Simulation summary

According to HSE06, Ca₃As₂ (calcium arsenide) (space group P3̄m1) (remark: doubtful: it relaxed to a cell whose proportions differ from the given one's by over 8%) has a calculated E_gap of 1.94 eV. According to MACE-MPA-0 (machine-learned potential), NbTaSrBa₃O₉ (space group P3m1) has a cell volume per atom of 16.2 Å3/atom.